Calculated properties

formula, space group, case, method, calculated smallest direct gap [eV], observed
Ga3AlAs4, Pm, "+2% biaxial strain in the (001) plane, other dimensions held", BLYP+D3, 0.386, "Ga0.75Al0.25As (alloy, F-43m): band gap 1.81 eV (film, 300 K, direct, reflectivity)"